Formula; Space group; Theory; net spin moment [μ_B/atom]
trigonal ordered W0.5Mo0.5SiP3; P-3m1, no. 164; rev-vdW-DF2; 0.0
KBa4Be2Ti2B6O18ICl2; P42nm; r2SCAN meta-GGA; 0.0
Bi3TaO7; Cmcm; r2SCANh; 0.0
LiMgCuGa; F-43m; GGA-PBEsol; 0.0
tetragonal Al3La4O10; I4/mmm, no. 139; r2SCAN meta-GGA; 0.0
triclinic Sc2Y2Te2Se3S2; P-1, no. 2; r2SCAN meta-GGA; 0.0
hexagonal Ag2Ti; P6/mmm, no. 191; optB86b-vdW; 0.0
monoclinic SnZnNa2S4; Pc, no. 7; r2SCAN+rVV10; 0.0
BiScO3; R3c; HSE06 hybrid DFT; 0.0
CdZn3Mn4S8; Cmm2; r2SCAN meta-GGA; 0.0
tetragonal NbCsO3; P-42_1c, no. 114; r2SCAN meta-GGA; 0.0
MgHfV2N4; P-3m1; r2SCAN meta-GGA; 0.0
Ga5Se8; F-43m; r2SCAN+rVV10; 0.0
monoclinic HfTeS; C2/m, no. 12; GGA-PBEsol; 0.0
galena (PbS); -; HSE06 hybrid DFT; 0.0
trigonal InLiSeS; P3m1, no. 156; r2SCAN meta-GGA; 0.0